## low-density non-crystalline InGaZnO4 (mass density 5.53 g/cm³), O atom (bonded to 2 In and 1 Ga at 1.85 to 2.12 Å), defect-free, quenched sample 1
HSE06 on r2SCAN geometries results
remark: such values missed their lab check; a learned potential made the glass
¹⁷O NMR quadrupolar coupling parameter C_Q: 6.74 MHz